r2SCAN gives the (101) surface plane of PtS (space group P4_2/mmc, tetragonal) (9.0 Å thick layer) an ionization potential of 5.62 eV.
LDA predicts that the (11-20) surface plane of CaAlAs (space group P3m1, trigonal) (7.9 Å thick layer) has an ionization potential of 3.25 eV.